First-principles data

Formula; Space group; Case; Method; Remark; Result
TiAu2; I4/mmm; Fe substituting for Ti, 1 in 9; r2SCAN; doubtful; total spin magnetic moment of the cell 7.186 Bohr magnetons
LiH2AsOF6; Imma; neutral F vacancy (site 1 of 2), 44-atom supercell; PBEsol; -; total spin magnetic moment of the cell 1 Bohr magnetons
chalcopyrite AgGaSe2; I-42d; Ti substituting for Ga, 1 in 8; LDA; -; "total spin magnetic moment of the cell 0.926 Bohr magnetons; maximum local spin moment 0.897 Bohr magnetons"
zinc tungstate; P2/c; Ni replacing Zn, on 1 of 4 sublattice sites; vdW-DF-C09; -; "total spin magnetic moment of the cell 2 Bohr magnetons; maximum local spin moment 1.552 Bohr magnetons"